First-principles data

Task: estimate the GGA-PBEsol result for MnFe11Pt4Pd2Ni2 (I4mm).
Answer: E_f -0.04 eV/atom

Task: estimate the HSEsol+SOC result for K2AgAuS2 (P-6m2) (ordering with P-6m2 symmetry, 0% of pairs unlike) (remark: doubtful: so small a gap may close between the k-points).
Answer: calculated band gap E_g 0.03 eV

Q: What does SCAN give for tetragonal indium(II) telluride (uniaxial [001] strain of +1.6%)?
A: The optical absorption threshold at 10 per micron is 1.814 eV, the spectral reflectance at 589 nm is 43.55 %, the index of refraction n for 589 nm light is 4.706, the optical extinction coefficient at a wavelength of 589 nm is 0.889, the index of refraction n for 193 nm light is 0.994 and the optical extinction coefficient at a wavelength of 193 nm is 2.160.

Q: What does r2SCAN+D3(BJ) give for Ga5Al3Se5S3 (P3m1) (at 3 gigapascals)?
A: The hole eff. mass (directional harmonic avg.) is 0.450 m_e.

Q: What does vdW-DF2 give for Nb2CS2 (R-3m) (uniaxial [11-20] strain of -1.6%)?
A: The density of electronic states g(E) within roughly 0.2 eV on either side of the Fermi level is 0.325 states/eV per atom.

Q: What does HSE give for V2Ti4C3N3 (P3m1)?
A: The mean atomic volume is 9.6 Å^3/atom.

Task: estimate the r²SCAN result for In2GaBNP3 (P1) ((010)-plane biaxial strain: +2%).
Answer: hole eff. mass (directional harmonic avg.) 0.168 m_e, strain-induced change in total energy 8.513 meV per atom and half-trace of the in-plane stress tensor (compression negative) 3.883 GPa

Task: estimate the HSE result for delta′-niobium mononitride (+3% strain along [11-20], no Poisson relaxation).
Answer: density of electronic states g(E) within roughly 0.2 eV on either side of the Fermi level 0.145 states/eV per atom

Task: estimate the DFT-LDA result for Mn2Ga3 (P-3m1) (-1.2% biaxial strain in the (0001) plane).
Answer: total magnetic moment per atom 0.54 μB/atom

Q: What does r²SCAN give for Pt2Pd2Co5 (C2/m)?
A: The total magnetic moment per atom is 1.27 μB/atom.

Task: estimate the GGA-PBEsol result for RuFeO3 (R3c).
Answer: mean atomic volume 9.7 Å^3/atom

Q: What does GGA-PBEsol give for BGa3Al3Sb7 (R3m)?
A: The E_f is 0.04 eV/atom.

Q: What does PET-OMat-S (machine-learned potential) give for YVNi4 (F-43m) (remark: not the ground state)?
A: The mean atomic volume is 13.8 Å^3/atom.

Task: estimate the GW (G₀W₀@r2SCAN) result for BWO (C2/m) (uniaxial [010] strain of -1.5%).
Answer: calculated E_g^dir 3.450 eV

Q: What does r²SCAN give for Cd2GeSe4 (Fmm2)?
A: The ΔE vs. I-4 order is 0.331 meV per atom.

Task: estimate the LAK result for Cs2HfClBr5 (I4mm) (remark: doubtful).
Answer: conduction-band effective mass 1.58 m_e

Task: estimate the GGA-PBEsol result for Ru5Al3 (Cmmm) (remark: not the ground state).
Answer: mean atomic volume 13.4 Å^3/atom

Q: What does rev-vdW-DF2 give for C16H22Br6F2As2Sn (P-1) (remark: doubtful: the cell isn't fully relaxed)?
A: The E_f is -0.24 eV/atom.

Task: estimate the GGA-PBEsol result for CdHfPd2 (Fm-3m).
Answer: mean atomic volume 16.9 Å^3/atom

Q: What does r²SCAN give for Ba4Hf3S10 (I4/mmm)?
A: The mean atomic volume is 25.9 Å^3/atom.

Q: What does r²SCAN give for Fr3RbCu4 (Pmmm) (same cell size and shape as Fr3RbAu4)?
A: The incompressibility is 10 GPa.

Task: estimate the r²SCAN result for SnCd3STe3 (P3m1) ((11-20)-plane biaxial strain: +1.6%) (remark: doubtful: the gap is so narrow that the bands may be crossed or inverted).
Answer: calculated E_g^dir 1.366 eV

Q: What does OFR2 give for rock-salt neptunium monotelluride?
A: The total magnetic moment per atom is 2.22 μB/atom.

Q: What does rVV10 give for WTiMoS6 (P3m1)?
A: The density of electronic states g(E) within roughly 0.2 eV on either side of the Fermi level is 0.218 states/eV per atom.